DFT results

1. Cu1 Fr1 Gd2 S4 [Cmcm]: r2SCAN+rVV10 valence-band separation Ev1 − Ev2 within the VBM spin channel 0.00 eV
2. Cu1 Pu1 Rb1 Te3 [Cmcm]: r2SCAN+rVV10 Cu quadrupolar coupling magnitude 0.523 MHz, position of the highest-frequency peak in the copper NQR spectrum 0.294 MHz
3. C2H6ONCl [P21/m]: r2SCAN+rVV10 me* (DOS) 5.3 m_0, effective density of states for electrons at T = 300 K 3.1e+20 cm^-3, spacing of the two lowest CBs 0.04 eV, effective mass of a hole (m*h) 4.2 m_0, effective hole mass for density of states calculations 4.7 m_0, Nv at 300 K 2.6e+20 cm^-3
4. Nb1 Pd1 Rb2 S4 [Fddd]: HSE06 computed smallest valence-to-conduction band separation at the same k-point 1.24 eV
5. HfPd6Au2 [C2/m]: r2SCAN ρλ along the worst axis 25.1 ×10⁻¹⁶ Ω m²
6. PbO2 (lead dioxide) [I41/amd]: HSE06 computed smallest valence-to-conduction band separation at the same k-point 1.40 eV, computed band gap including spin-orbit coupling 0.68 eV, computed SOC-corrected minimum direct gap 1.44 eV; vs experiment: PbO2 (β, P42/mnm): optical gap = 1.7 eV
7. CaLaCrVO6 [Pc]: r2SCAN+U shifted to the HSE06 gap direct absorption onset at α = 1 μm⁻¹ 2.83 eV, computed absorption threshold measured from the band-gap energy 0.07 eV, direct absorption onset at α = 10 μm⁻¹ 3.45 eV, α at 589 nm (direct transitions only) 0.00 per μm, photovoltaic efficiency limit of a 0.5 μm film from direct optical transitions 5.2 %
8. F7 Ge1 Y1 [P21]: r2SCAN shifted to the HSE06 gap refractive index at 589 nm in a direction 28° from the a axis 1.45, b-axis refractive index at 589 nm 1.45, index of refraction at 589 nm for light polarized 40° from the c-axis 1.47
9. LaCoAuGe2 [I-4m2]: r2SCAN ΔEf -0.6 eV/atom
10. Sc2Ir [Pnma]: r2SCAN abs. cross section per particle volume (small sphere in water, 400–700 nm) 14 μm²/μm³, abs. cross section per particle volume (small sphere in water, 700–1350 nm) 5.5 μm²/μm³
11. Ag5 Co1 F8 [I-4]: r2SCAN+U ΔEf -1.4 eV/atom
12. Ag1 Cu1 O4 P1 [I-4]: r2SCAN+U total magnetic moment per atom 0.0 μB/atom
13. GaTeSe2 [P1]: r2SCAN+rVV10 B0 22 GPa
14. Ba2Ag5Ga3 [P-4m2]: r2SCAN number of 4p electrons per gallium atom in filled states 2.5, occupied Ga 4p band centre relative to EF -2.61 eV
15. Rh6 Ta1 Zr5 [C2/m]: r2SCAN B0 182 GPa
16. Ca1 Ir1 Y1 [C2/m]: r2SCAN C46 -2.0 GPa